- Cu diffusion along the Σ5 (001) twist grain boundary in fcc Rh: RPBE (remark: the same calculation in r2SCAN missed its lab check) activation energy including any defect formation (along [310]) 1.62 eV, activation energy including any defect formation (along [-130]) 1.62 eV
- C diffusion along the (11-22)[1-100] symmetric tilt grain boundary in hcp Ru: GGA-PBEsol (remark: the same calculation in r2SCAN missed its lab check) activation energy including any defect formation (along [1-100]) 2.06 eV, activation energy including any defect formation (along [11-2-3]) 1.81 eV, activation energy in the easiest direction minus the bulk's 0.23 eV, activation energy in the easiest direction minus the bulk's, plus the segregation energy -0.75 eV
- Si diffusion along the Σ5 (001) twist grain boundary in bcc W: GGA-PBEsol (remark: the same calculation in r2SCAN missed its lab check) activation energy including any defect formation (along [310]) 2.55 eV, activation energy including any defect formation (along [-130]) 2.55 eV, activation energy in the easiest direction minus the bulk's -2.43 eV, activation energy in the easiest direction minus the bulk's, plus the segregation energy -3.84 eV
- C diffusion along the Σ11 (113)[1-10] symmetric tilt grain boundary in bcc Mo: GGA-PBEsol (remark: the same calculation in r2SCAN missed its lab check) activation energy including any defect formation (along [1-10]) 2.00 eV, activation energy including any defect formation (along [33-2]) 4.38 eV, activation energy in the easiest direction minus the bulk's 0.66 eV, activation energy in the easiest direction minus the bulk's, plus the segregation energy -2.39 eV
- Ti diffusion along the coincidence interface of Cu(111) with Ti-terminated TiN(111), coincidence-site match of 4:3 surface cells, θ = 30°, TiN strain -2.4%, -2.4%: RPBE (remark: the same calculation in r2SCAN missed its lab check; an idealized interface; may depend on the cell's width) activation energy including any defect formation (along [-101]) 1.42 eV, activation energy including any defect formation (along [1-21]) 1.42 eV, activation energy in the easiest direction minus the bulk's -0.20 eV, activation energy in the easiest direction minus the bulk's, plus the segregation energy -0.41 eV
- Ta diffusion along the coincidence interface of Rh(111) with Ti-terminated TiN(111), matched at 16:13 surface cells, rotated by 13.9°, TiN strained by -0.4% and -0.4%: r²SCAN (remark: this method missed its lab check; an idealized interface; metastable, as the host can rebuild around the defect) activation energy including any defect formation (along [-101]) 3.28 eV, activation energy including any defect formation (along [1-21]) 3.28 eV, activation energy in the easiest direction minus the bulk's -0.43 eV, activation energy in the easiest direction minus the bulk's, plus the segregation energy -0.22 eV